DFT results

C9H14AgN5S3 (P63/m) | r²SCAN+rVV10 | E_f -0.04 eV atom⁻¹
MgNb4Pt5 (P4/mmm) | r²SCAN | E_f -0.74 eV atom⁻¹
RbKSiSe2S (C2/m) | r²SCAN+rVV10 | E_f -1.20 eV atom⁻¹
Cs5InBr6 (C2/m) | r²SCAN+rVV10 | E_f -1.78 eV atom⁻¹
Cs2LaPu3O12 (C2/m) | r²SCAN | E_f -2.74 eV atom⁻¹
Rb3Pr3ZrS8 (R-3m) | r²SCAN+rVV10 | E_f -2.04 eV atom⁻¹
Sr5Ir2Zn5 (C2/m) | r²SCAN | E_f -0.27 eV atom⁻¹
CaPt4Ga2 (P4_2/mnm) | r²SCAN | E_f -0.83 eV atom⁻¹
Sc6Ir2In (Immm) | r²SCAN | E_f -0.69 eV atom⁻¹
HfV4W (F-43m) | r²SCAN | E_f -0.03 eV atom⁻¹
La2CoRuGe2 (P-4m2) | r²SCAN | E_f -0.64 eV atom⁻¹
Sr3Al2NpO9 (P-3m1) | r²SCAN | E_f -3.26 eV atom⁻¹
AgPtTe4 (P2/m) | r²SCAN+rVV10 | E_f -0.20 eV atom⁻¹
CdRhIO6 (P-31c) | r²SCAN | E_f -0.77 eV atom⁻¹
La2MgPd4P3 (P-4m2) | r²SCAN | E_f -1.04 eV atom⁻¹
Bi2NpMoO8 (C2/m) | r²SCAN+U | E_f -1.98 eV atom⁻¹
K2GeBr4 (Fdd2) | r²SCAN+rVV10 | E_f -1.36 eV atom⁻¹
ScPt2Ge (Cmcm) | r²SCAN | E_f -1.04 eV atom⁻¹
FeTaSe3 (Cmc2_1) | r²SCAN+rVV10 | E_f -0.68 eV atom⁻¹
BaSrSn2Sb (Imm2) | r²SCAN+rVV10 | E_f -0.80 eV atom⁻¹
Y2Pd3Ga5 (Ibam) | r²SCAN | E_f -0.82 eV atom⁻¹
W3Co20B6 (Fm-3m) | r²SCAN | E_f -0.11 eV atom⁻¹
(NH4)2Mn3(P2O7)2·2H2O (P2_1/c) | r²SCAN+U+rVV10 | E_f -1.71 eV atom⁻¹
Pd6PtZn (P4/mmm) | r²SCAN | E_f -0.18 eV atom⁻¹
6H-BaTcO3 | r²SCAN | E_f -2.42 eV atom⁻¹
TcSbO2F8 (P21/c) | r²SCAN+rVV10 | E_f -2.21 eV atom⁻¹
USbAs (P4/nmm) | r²SCAN | E_f -0.78 eV atom⁻¹
C14H14CdN4S2 (P2_1/c) | r²SCAN+rVV10 | E_f -0.04 eV atom⁻¹
RbSnS3 (P-1) | r²SCAN+rVV10 | E_f -0.84 eV atom⁻¹
CsAl2P5O16 (Pc) | r²SCAN | E_f -2.63 eV atom⁻¹
Na2LiNpCl8 (P2/m) | r²SCAN+rVV10 | E_f -1.93 eV atom⁻¹
Eu2MgReO6 (P21/c) | r²SCAN | E_f -2.77 eV atom⁻¹